interstitial O near the interface of amorphous Al2O3 on amorphous In3GaZn2O8, 2.4 Å into the amorphous In3GaZn2O8 from interface 1, bonded to 2 Ga + 1 O at charge +2, bonded to 2 Ga + 1 Zn at charge -2, Fermi level at the VBM of amorphous In3GaZn2O8, against O2 molecules by r²SCAN (remark: one site in one model; not converged with the cell's size; its depth differs with its charge; not checked against measurements) → formation energy, charge state -2 2.31 eV
AlN, (Ti_Al + Zr_Al) complex, charge 0, spin 1, about Cs symmetry, nucleus: N with 3 Al at 1.88 to 1.92 Å, 1 Ti at 2.04 Å and 1 Zr at 2.70 Å, 2.04 Å from the atom with the most spin by r2SCAN on HSE06 geometries (remark: the ground state is unsure) → ¹⁴N nuclear quadrupole coupling constant -0.82 MHz, site spin magnetisation (Voronoi-cell integration) 0.057 electrons
a free-standing (100) film of 6 cation layers cut from polar orthorhombic (Pca21) ZrO2, polar axis c, 1×2 cell, bare, doped with 1 Ta for Zr and 1 N for O per 51 Å² cell, dopants in the outermost cation layer by LDA on r2SCAN+rVV10 geometries (remark: the same calculation in r2SCAN+rVV10 missed its lab check; the doped film is only metastable with the dopants in the middle) → E_seg relative to the middle of the film (negative means favorable) -0.641 eV per Ta
amorphous Ga-Zn-O with Ga:Zn = 5:1, Ga atom (bonded to 5 O; 3.52 Å from the defect) at an O vacancy with one H 2.9 Å away (charge -1; as H on metal; the missing O was bonded to 3 Ga; the metals nearest to the vacant site are Ga at 1.6 Å, Ga at 1.6 Å, Ga at 2.1 Å, Ga at 3.4 Å and Ga at 3.4 Å) by LAK on r2SCAN geometries (remark: such values missed their lab check; a learned potential made the glass; metals trap two of the electrons) → C_Q (e²qQ/h) of ⁷¹Ga -8.4 MHz
bare (100) face of diamond, reconstructed 2×1 with symmetric dimers, C atom (in C2H5S; bonded to 3 H and C) of reacted EtSH (split into C2H5S (on C) and H (on C)), adsorbed at a surface density of 0.99 × 10¹⁴ per cm² by r2SCAN on r2SCAN+rVV10 geometries (remark: other products may be lower) → ground-state q_Bader(C) 0.08 e, Bader charge on C in the core-hole state, including the charge of the hole -1.09 e, extra electrons in the adsorbate's Bader volumes with the core hole relative to the ground state (overestimate of charge transfer) 0.23
a-InGaZnO (In:Ga:Zn = 2:3:1), O atom (bonded to 1 In and 2 Ga at 1.86 to 2.11 Å), defect-free, melt-quenched sample 7 by LAK on r2SCAN geometries (remark: such values missed their lab check; a learned potential made the glass) → electric quadrupole coupling constant C_Q of the O-17 nucleus 3.65 MHz
ZrSiO4 in I4_1/amd, no. 141, Ru_Zr, μi = μi(pure element) for every species by HSE (remark: a hybrid suits this metal reservoir poorly; not checked against measurements) → defect formation energy at mid-gap 10.19 eV, most stable charge state with the Fermi level at midgap -1 e, formation energy at the VBM for charge state +2 8.93 eV, formation energy at the VBM for charge state +1 9.31 eV, formation energy at the VBM for charge state 0 10.66 eV, formation energy at the VBM for charge state -1 13.42 eV
the aqueous conversion of [Hf(C3H6NO3)(OH)3(H2O)] (distorted octahedral, singlet, ligand bound by 1 alcohol O and 1 carboxyl O, protonated at amine N) to [Hf(C3H5NO3)(OH)2(H2O)2] (capped octahedral, singlet, ligand bound by 1 alcohol O, 1 amine N and 1 carboxyl O), balanced by liquid water; ligand, in any protonation state: L-serinate by LC-ωPBE-D3(BJ)/SMD//B3LYP-D4 with no outer waters (remark: not checked against measurements) → ΔG°(25 °C) -4.6 kJ mol⁻¹
AuAl2 in Fm-3m, Sc on Al's site by optB86b-vdW on r2SCAN geometries (remark: not checked against measurements) → dissolution energy of Sc with elemental bulk Sc and Al as reference states -0.16 eV
t-phase ZrO2 (space group P42/nmc) with 12.5 cation% Sc and 6.25 cation% W, stress-free, Zr26Sc4W2O64 SQS supercell, one configuration by DFT-LDA (remark: the same calculation in r2SCAN+rVV10 missed its lab check) → E − E_Pca2_1 -9.5 meV per formula unit
the gas-phase oxidative addition Mo(CH2CHCHCH2)2 + HI → MoH(CH2CHCHCH2)2I by PW6B95-D3(BJ)//ωB97X-D3(BJ) (remark: the same calculation in ωB97M-V missed its lab check on transition metals' reaction enthalpies; a species has a lower, rearranged form) → ΔH_rxn at 298 K -188.9 kJ mol⁻¹
tetragonal GeO2, Mo_Ge, total spin moment of 2 μB in the 0 charge state and 3 μB in the -1 charge state by r²SCAN (remark: one charge would lose its carrier to a band; this method missed its lab check) → (0/-) defect level above the top of the valence band 2.95 eV, (0/-) defect level below the bottom of the conduction band -0.44 eV
(101)-oriented alpha-cristobalite SiO2 with 4.9 Q3 Si-OH surface sites per nm², band of the bend of OH bonded to Hf and Si (mixed with the Si-O stretch of OH bonded to Si; bend of OH bonded to Si; the higher in wavenumber of 2 such; 2 modes per cell) at the reacting site before the step Hf-O-H* + TiCl4 → Hf-O-TiCl3* + HCl (earlier: HfCl4 binds at O-H and loses Cl as HCl, then H2O replaces the grafted group's Cl with OH, releasing HCl (three times)), cell area 1.6 nm² by GGA-PBEsol (remark: not checked against measurements) → surface-normal component of the infrared intensity per cell 270 km/mol
amorphous In-Ga oxide (In:Ga = 2:1), O atom (of a hydroxyl; neighbours Ga at 1.90 Å (which has 5 O), In at 2.19 Å (5 O); H at 0.981 Å; 0.98 Å from the defect) at interstitial H (charge -1; as a hydroxyl; nearest metals Ga at 2.3 Å, Ga at 2.4 Å, In at 2.6 Å, In at 2.8 Å and Ga at 3.0 Å) by r2SCAN ΔSCF (remark: a learned potential made the glass; it may ionize in a larger cell; metals trap two of the electrons, and in HSE06 such forms are almost never as stable as charge +1; includes a lasting rearrangement of the glass; without the cell's charged background, about 0.2 eV higher per unit of positive charge) → O 1s core-level binding energy shift relative to the O average in the defect-free film 0.30 eV
reaction CH3CH2I* → CH3CHI* + H* on Ru(0001) precovered with 0.6 p-cymene per nm², 1.59 nm² cell, cymene: p-cymene by harmonic transition-state theory on optB88-vdW//rev-vdW-DF2 (remark: the same calculation in rev-vdW-DF2 missed its lab check on clean surfaces' barriers; only an estimate, as no saddle converged; further bonds break past the saddle) → log₁₀ of the forward rate constant kf (s⁻¹) at 200 °C -1.5, log₁₀ of the forward rate constant kf (s⁻¹) at 300 °C 1.1, log₁₀ of the forward rate constant kf (s⁻¹) at 400 °C 2.9
a-Hf2Si2O5N2, reaction Hf-O + HBr → Hf-Br + H-O of one molecule with one Hf-O bond, one representative scissile bond of 2.27 Å making angles of 101° and 106° at O, first shells: 5 O and 2 N around the attacked Hf, 3 Hf around the leaving O by r2SCAN+rVV10 (remark: this method missed its lab check on reaction energies; a learned potential made the glass; other bonds change too; the search is unsure in glasses with a metal; the molecule falls apart with no barrier; the attacked bond doesn't fully break) → energy of the product minus that of the free molecule plus the empty glass 2.04 eV
phosphosilicate glass with one P to eight Si (modelled as Si32P4O74), reaction Si-O + H2S → Si-SH + H-O of one molecule with one Si-O bond, at one 1.61 Å bond picked as typical, with the attacked Si bonded to 4 O, and the leaving O to 2 Si at an angle of 158° to the bond by r2SCAN on r2SCAN+rVV10 geometries (remark: not checked against measurements; the glass is a bond-switching model) → relative energy ΔE of the reactant complex (free gas + empty glass = 0) 0.12 eV
bare (-111) surface of the monoclinic polymorph of ZrO2, ordered monolayer of the carboxylic acid C12H25NO2 (R-COOH → RCOO* + H*, R = 11-aminoundecyl, H* on a surface anion) by BEEF-vdW on rev-vdW-DF2 geometries (remark: this kind of calculation missed its lab check) → surface coverage giving the lowest energy per molecule, out of 2.25 and 4.51 2.25 molecules/nm²
MgF2(110), ligand transfer F* + AlCl(CH3)2 → Cl* + AlF(CH3)2, which hands Cl to a top Mg atom (originally bonded to 5 F), 1.58 nm² cell by ωB97M-V//r2SCAN+rVV10 (remark: not checked against measurements) → ΔE_ads before reaction (negative if bound) -1.91 eV
NO_S in free-standing monolayer 1T-HfS2 by HSE (remark: not checked against measurements) → formation energy when neutral (from N2 gas, O2 gas and α-S) -0.39 eV
adsorbed Hf(NH2)F4 on Hf/N-terminated HfN(100) by rev-vdW-DF2 → q_Bader(ads) -0.97 e, ΔΦ_ads at an area of 1.03 nm² per adsorbate 0.88 eV, harmonic ν_max of the adsorbate 3431 cm-1
amorphous In2O3, O atom (bonded to 4 In; 3.65 Å from the defect) (the lower in coupling of 2 such) at interstitial H (charge -1; as a hydroxyl; nearest metals In at 2.5 Å, In at 2.6 Å, In at 2.6 Å, In at 2.7 Å and In at 3.0 Å) by LAK on r2SCAN geometries (remark: such values missed their lab check; a learned potential made the glass; it may ionize in a larger cell; metals trap two of the electrons, and in HSE06 such forms are almost never as stable as charge +1; includes a lasting rearrangement of the glass) → electric quadrupole coupling constant C_Q of the O-17 nucleus -3.26 MHz
amorphous In-Zn-O with In:Zn = 1:2, O atom (neighbours Zn at 1.93 Å (which has 4 O), Zn at 2.01 Å (5 O), Zn at 2.10 Å (4 O), In at 2.14 Å (5 O); 2.03 Å from the defect) at an O vacancy (charge +2; the missing O was bonded to 2 In and 2 Zn; nearest metals In at 2.4 Å, In at 2.4 Å, Zn at 2.5 Å, Zn at 2.5 Å and Zn at 2.8 Å), convolved with a 1 eV broadening function, energies calibrated on the observed peak of ZnO by LAK with a full core hole on r2SCAN geometries (remark: such values missed their lab check; a learned potential made the glass; includes a lasting rearrangement of the glass) → O K-edge absorption onset at a cross section of 0.25 Mb 531.82 eV, E_centroid (O K-edge XAS, 528–548 eV) 538.13 eV, 1st peak energy in O K-XANES (of 2 peaks) 533.7 eV, energy of the 2nd of 2 maxima in the oxygen K-edge X-ray absorption spectrum 536.5 eV
gas-phase dissociative electron attachment e⁻ + Y(OH)(OiPr)2 → Y(OiPr)2⁻ + OH by ωB97M-V//ωB97X-D3(BJ) (remark: not checked against measurements) → 0 K thermochemical limit for the reaction 4.50 eV
a-InGaZnO (In:Ga:Zn = 1:3:2), O atom (bonded to 2 Ga and 1 Zn; 2.77 Å from the defect) at an O vacancy holding one H (charge -1; as H on metal; the missing O was bonded to 2 Ga and 1 Zn; nearest metals Ga at 1.5 Å, Ga at 1.6 Å, Zn at 2.0 Å, Ga at 3.5 Å and Zn at 3.5 Å) by LAK on r2SCAN geometries (remark: such values missed their lab check; a learned potential made the glass; metals trap two of the electrons, and in HSE06 such forms are almost never as stable as charge +1) → electric quadrupole coupling constant C_Q of the O-17 nucleus 4.06 MHz
amorphous Ga-Zn oxide (Ga:Zn = 1:1), Ga atom (bonded to 4 O at 1.83 to 1.87 Å) (the lower in coupling of 2 such), defect-free, quenched sample 7 by LAK on r2SCAN geometries (remark: such values missed their lab check; a learned potential made the glass) → C_Q (e²qQ/h) of ⁷¹Ga 14.9 MHz
N vacancy with added F near the Al2SiO5/GaN(0001) interface, Al2SiO5/GaN interface 1, gallium-polar (0001) orientation of the GaN, 1.5 Å into the GaN by HSE (remark: one site in one model; the defect moves or rebonds away from this site; includes a wider rearrangement of the stack; not checked against measurements) → binding energy Eb referenced to an isolated F atom, positive for a bound state, with the defect charge unchanged at +2 4.08 eV, binding energy with respect to free atomic fluorine (positive if favorable) for a Fermi level at the GaN valence band edge 1.40 eV, F removal energy referenced to the free atom at EF = (Ec + Ev)/2 of GaN (positive if bound) 3.00 eV
Ge, (C_Ge + S_Ge) complex, global-minimum configuration found for each charge state by HSE → (+/0) defect level above the top of the valence band 0.24 eV, pressure coefficient of the (+1/0) charge transition level with respect to the valence band edge -7 meV/GPa, pressure coefficient of the depth of the (+1/0) charge transition level below the conduction band edge 58 meV/GPa
a-CaMgSi2O6, reaction Si-O + NH3 → Si-NH2 + H-O of one molecule with one Si-O bond, at one 1.62 Å bond picked for a low transition state, with the attacked Si bonded to 4 O, and the leaving O to 1 Si, 2 Mg and 1 Ca at angles of 77°, 96° and 147° to the bond by r2SCAN on r2SCAN+rVV10 geometries (remark: not checked against measurements; a learned potential made the glass; other bonds change too; the search is unsure in glasses with a metal) → relative energy ΔE of the reactant complex (free gas + empty glass = 0) -0.20 eV
1.4×10²¹ cm⁻³ Se-doped GaAlAs2 (P-4m2 host, As-site dopant fraction 6.25%), ordered alloy, neutral dopants in a periodic supercell, undoped r2SCAN lattice parameters, without SOC by r²SCAN (remark: the same calculation in HSE06 missed its lab check) → rigid-band optical mass m*_opt along c of the undoped crystal at matched electron density 0.409 mₑ, in-plane (⊥ c) electron optical mass for the rigid-band host at equal carrier concentration 0.348 mₑ
hexagonal La2O3, (Hf_La + H_i) complex, global-minimum configuration found for each charge state by r²SCAN (remark: not checked against measurements) → defect relaxation volume in charge state +2 at EF = E_VBM 3.2 Å^3, defect relaxation volume in charge state +2 at EF = E_CBM 3.7 Å^3, linear strain dependence of the formation energy under in-plane biaxial tension on (001), defect charge +2, Fermi level pinned at the valence band edge 130 meV/%, dE_f/dε for uniaxial stress ∥ [100] (ε > 0 in tension, q = +2, EF = E_VBM, min. over orientations) -15 meV/%, max. dE_f/dε over orientations (uniaxial stress ∥ [100], tensile ε > 0, q = +2, EF = E_VBM) 45 meV/%
cubic Y2O3, (Al_Y + Ca_Y) complex, charge -1, on the Y site with 6 O at 2.25 to 2.33 Å, atom: O with 1 Al at 1.85 Å, 2 Y at 2.38 to 2.40 Å and 1 Ca at 2.57 Å, 1.8 Å from the defect by r²SCAN → O Bader charge q (ground state) -1.58 e, Bader charge difference Δq of O (defective minus pristine crystal) -0.11 e